First-principles data

trigonal In2GaP2Sb (No. 156) was studied in DFT-PBE (remark: doubtful), where its elastic constant C44 equals 24.74 GPa, its Poisson's ratio (Hill average) equals 0.304, its Vickers hardness (empirical estimate) equals 3.484 GPa, its longitudinal speed of sound in a polycrystal equals 4.117 km/s, its transverse speed of sound in a polycrystal equals 2.185 km/s and its elastic Debye temperature equals 240.4 K.